First-principles data

amorphous InGaZnO₄ quenched at 3 K/ps, Zn atom (bonded to 4 O; 2.18 Å from the defect) at an O vacancy (charge 0; the missing O was bonded to 2 In and 2 Zn; nearest metals In at 1.9 Å, In at 1.9 Å, Zn at 2.2 Å, Zn at 2.3 Å and Ga at 3.4 Å); r2SCAN (remark: such values missed their lab check; a learned potential made the glass); quadrupole coupling C_Q of ⁶⁷Zn: -25.1 MHz; field-gradient asymmetry η: 0.54
amorphous In-Ga-Zn oxide (In:Ga:Zn = 5:1:6), Zn atom (with a share of the trapped electrons; neighbours O at 1.93, 2.01 and 2.09 Å; nearest metal In at 2.62 Å; 4.12 Å from the defect) at interstitial H (charge -1; as a hydroxyl; nearest metals Ga at 2.4 Å, In at 2.5 Å, Ga at 2.5 Å, Zn at 2.6 Å and Zn at 2.6 Å); HSE06 on r2SCAN geometries (remark: such values missed their lab check; a learned potential made the glass; it may ionize in a larger cell; metals trap two of the electrons, and in HSE06 such forms are almost never as stable as charge +1; includes a lasting rearrangement of the glass; the sign means little, as η is near 1); quadrupole coupling C_Q of ⁶⁷Zn: -16.4 MHz; field-gradient asymmetry η: 0.95